First-principles data

Ir₂Ag (I4/mmm) by DFT-r2SCAN -> resistivity times mean free path, ρλ (in the basal plane) 8.755 10⁻¹⁶ Ω m², resistivity times mean free path, ρλ (along c) 14.26 10⁻¹⁶ Ω m²
Nb₂MoCu (P4/mmm) by DFT-PBEsol -> resistivity times mean free path, ρλ (in the basal plane) 9.047 10⁻¹⁶ Ω m², resistivity times mean free path, ρλ (along c) 7.187 10⁻¹⁶ Ω m²
AgCu (P6₃/mmc), fixed SnCu cell by DFT-r2SCAN -> resistivity times mean free path, ρλ (in the basal plane) 13.94 10⁻¹⁶ Ω m², resistivity times mean free path, ρλ (along c) 9.435 10⁻¹⁶ Ω m²
MgAu₃ (I4/mmm), fixed TiAu₃ cell by DFT-r2SCAN -> resistivity times mean free path, ρλ (in the basal plane) 9.305 10⁻¹⁶ Ω m², resistivity times mean free path, ρλ (along c) 8.803 10⁻¹⁶ Ω m²
ordered W₀.₅Mo₀.₅Pt (I4/mmm) by DFT-r2SCAN -> resistivity times mean free path, ρλ (in the basal plane) 9.472 10⁻¹⁶ Ω m², resistivity times mean free path, ρλ (along c) 9.682 10⁻¹⁶ Ω m², energy relative to the Pmm2 structure 71.92 meV/atom
V₃Sn (P4/mmm) by DFT-r2SCAN -> resistivity times mean free path, ρλ (in the basal plane) 13.40 10⁻¹⁶ Ω m², resistivity times mean free path, ρλ (along c) 14.41 10⁻¹⁶ Ω m²
Sc2Rh3Ge (R-3m) by DFT-PBEsol -> resistivity times mean free path, ρλ (in the basal plane) 20.04 10⁻¹⁶ Ω m², resistivity times mean free path, ρλ (along c) 5.918 10⁻¹⁶ Ω m², Poisson's ratio (Hill average) 0.323, longitudinal speed of sound in a polycrystal 5.701 km/s, transverse speed of sound in a polycrystal 2.917 km/s, elastic Debye temperature 387.1 K
La₃Ag (P4/mmm), fixed La₃Cu cell by DFT-r2SCAN -> resistivity times mean free path, ρλ (in the basal plane) 9.910 10⁻¹⁶ Ω m², resistivity times mean free path, ρλ (along c) 15.00 10⁻¹⁶ Ω m²
MoZnSb (I4mm) by DFT-r2SCAN -> resistivity times mean free path, ρλ (in the basal plane) 12.24 10⁻¹⁶ Ω m², resistivity times mean free path, ρλ (along c) 19.65 10⁻¹⁶ Ω m²
YTa2Si2C (P4/mmm) by DFT-PBEsol -> resistivity times mean free path, ρλ (in the basal plane) 16.29 10⁻¹⁶ Ω m², resistivity times mean free path, ρλ (along c) 32.60 10⁻¹⁶ Ω m², Poisson's ratio (Hill average) 0.282, longitudinal speed of sound in a polycrystal 5.750 km/s, transverse speed of sound in a polycrystal 3.169 km/s, elastic Debye temperature 413.1 K
BaZnCuSi (R3m) by DFT-r2SCAN -> resistivity times mean free path, ρλ (in the basal plane) 12.41 10⁻¹⁶ Ω m², resistivity times mean free path, ρλ (along c) 31.53 10⁻¹⁶ Ω m²
TiWCu (I4mm) by DFT-PBEsol -> resistivity times mean free path, ρλ (in the basal plane) 8.774 10⁻¹⁶ Ω m², resistivity times mean free path, ρλ (along c) 11.02 10⁻¹⁶ Ω m²
CaF2-type NiSi₂, (001) in-plane biaxial strain of +2%, no out-of-plane cell relaxation by DFT (LDA) -> resistivity times mean free path, ρλ (in the basal plane) 11.87 10⁻¹⁶ Ω m², resistivity times mean free path, ρλ (along c) 12.67 10⁻¹⁶ Ω m², energy relative to the unstrained cell 10.68 meV/atom, mean in-plane stress, positive in tension 6.396 GPa
Zr₂Pd₃Ag (P4mm) by DFT-PBEsol -> resistivity times mean free path, ρλ (in the basal plane) 15.52 10⁻¹⁶ Ω m², resistivity times mean free path, ρλ (along c) 28.07 10⁻¹⁶ Ω m², Poisson's ratio (Hill average) 0.337, longitudinal speed of sound in a polycrystal 4.918 km/s, transverse speed of sound in a polycrystal 2.437 km/s, elastic Debye temperature 315.9 K
AlVW (P3m1) by DFT-r2SCAN -> resistivity times mean free path, ρλ (in the basal plane) 15.97 10⁻¹⁶ Ω m², resistivity times mean free path, ρλ (along c) 24.95 10⁻¹⁶ Ω m²
Ag (Fm3̄m), under biaxial strain of -1.5% in the (111) plane by optB88-vdW -> resistivity times mean free path, ρλ (in the basal plane) 8.511 10⁻¹⁶ Ω m², resistivity times mean free path, ρλ (along c) 8.760 10⁻¹⁶ Ω m², mean in-plane stress, positive in tension -3.124 GPa
NbRh₂Pd (P4/mmm) by DFT-r2SCAN -> resistivity times mean free path, ρλ (in the basal plane) 9.436 10⁻¹⁶ Ω m², resistivity times mean free path, ρλ (along c) 11.03 10⁻¹⁶ Ω m²
SrPtGe2 (R-3m) by DFT-r2SCAN -> resistivity times mean free path, ρλ (in the basal plane) 14.62 10⁻¹⁶ Ω m², resistivity times mean free path, ρλ (along c) 31.43 10⁻¹⁶ Ω m²
La₃Sb₂Se (P3̄m1) by DFT-PBEsol -> resistivity times mean free path, ρλ (in the basal plane) 26.25 10⁻¹⁶ Ω m², resistivity times mean free path, ρλ (along c) 38.61 10⁻¹⁶ Ω m², Poisson's ratio (Hill average) 0.271, longitudinal speed of sound in a polycrystal 4.073 km/s, transverse speed of sound in a polycrystal 2.281 km/s, elastic Debye temperature 239.5 K
TaPt₂Ag (P4/mmm) by DFT-PBEsol -> resistivity times mean free path, ρλ (in the basal plane) 11.38 10⁻¹⁶ Ω m², resistivity times mean free path, ρλ (along c) 11.65 10⁻¹⁶ Ω m²
TiIrGeSi (P4mm), fixed RuIrGeSi cell by DFT-r2SCAN -> resistivity times mean free path, ρλ (in the basal plane) 12.13 10⁻¹⁶ Ω m², resistivity times mean free path, ρλ (along c) 13.53 10⁻¹⁶ Ω m²
NiCu₂ (P3̄m1) by DFT-r2SCAN -> resistivity times mean free path, ρλ (in the basal plane) 6.356 10⁻¹⁶ Ω m², resistivity times mean free path, ρλ (along c) 9.653 10⁻¹⁶ Ω m²
Sr₂PtPd₃ (R3̄m) by DFT-PBEsol -> resistivity times mean free path, ρλ (in the basal plane) 20.64 10⁻¹⁶ Ω m², resistivity times mean free path, ρλ (along c) 12.83 10⁻¹⁶ Ω m², Poisson's ratio (Hill average) 0.323, longitudinal speed of sound in a polycrystal 4.083 km/s, transverse speed of sound in a polycrystal 2.089 km/s, elastic Debye temperature 258.7 K
Zr4PtAg (P4/mmm) by DFT-PBEsol -> resistivity times mean free path, ρλ (in the basal plane) 14.09 10⁻¹⁶ Ω m², resistivity times mean free path, ρλ (along c) 26.43 10⁻¹⁶ Ω m², Poisson's ratio (Hill average) 0.323, longitudinal speed of sound in a polycrystal 4.653 km/s, transverse speed of sound in a polycrystal 2.377 km/s, elastic Debye temperature 291.9 K
TiZn (P4/mmm) by WC -> resistivity times mean free path, ρλ (in the basal plane) 5.715 10⁻¹⁶ Ω m², resistivity times mean free path, ρλ (along c) 12.87 10⁻¹⁶ Ω m²
V₂CuC (R3̄m) by DFT-r2SCAN -> resistivity times mean free path, ρλ (in the basal plane) 9.176 10⁻¹⁶ Ω m², resistivity times mean free path, ρλ (along c) 10.70 10⁻¹⁶ Ω m²
RuAl (P4/mmm) by DFT (LDA) -> resistivity times mean free path, ρλ (in the basal plane) 5.553 10⁻¹⁶ Ω m², resistivity times mean free path, ρλ (along c) 5.444 10⁻¹⁶ Ω m²
Mg₂TaIn (P4/mmm) by DFT-r2SCAN -> resistivity times mean free path, ρλ (in the basal plane) 20.33 10⁻¹⁶ Ω m², resistivity times mean free path, ρλ (along c) 19.69 10⁻¹⁶ Ω m²
LuAg₂ (I4/mmm) by DFT-r2SCAN -> resistivity times mean free path, ρλ (in the basal plane) 15.69 10⁻¹⁶ Ω m², resistivity times mean free path, ρλ (along c) 16.75 10⁻¹⁶ Ω m²
Hf2As (I4/mmm) by DFT-r2SCAN -> resistivity times mean free path, ρλ (in the basal plane) 21.69 10⁻¹⁶ Ω m², resistivity times mean free path, ρλ (along c) 8.465 10⁻¹⁶ Ω m²
Mo₄CoP (I422) by DFT-PBEsol -> resistivity times mean free path, ρλ (in the basal plane) 15.66 10⁻¹⁶ Ω m², resistivity times mean free path, ρλ (along c) 15.30 10⁻¹⁶ Ω m², Poisson's ratio (Hill average) 0.327, longitudinal speed of sound in a polycrystal 6.745 km/s, transverse speed of sound in a polycrystal 3.422 km/s, elastic Debye temperature 478.2 K
Au₃Cu (P4/mmm) by DFT-r2SCAN -> resistivity times mean free path, ρλ (in the basal plane) 8.163 10⁻¹⁶ Ω m², resistivity times mean free path, ρλ (along c) 9.157 10⁻¹⁶ Ω m²